Computed values

Calculations on CoAl [Pm-3m] (relaxed [111] tensile loading at a fixed hydrostatic pressure of 8 GPa, with the pressurized crystal as the stress and strain reference) with DFT (r2SCAN) (remark: run without spin, though a magnetic state lies lower at the highest stress) yield a min. Co-Al distance at max. stress (neighbors defined at zero strain) of 2.39 Å, a maximum Co–Al bond length at peak stress (bonds as defined in the unstrained crystal) of 3.08 Å, a d_min(Co–Co) at peak stress (neighbor pairs of the unstrained lattice) of 2.97 Å, a length of the longest original Co–Co bond at the stress maximum of 2.97 Å, a d_min(Al–Al) at peak stress (neighbor pairs of the unstrained lattice) of 2.97 Å and a length of the longest original Al–Al bond at the stress maximum of 2.97 Å.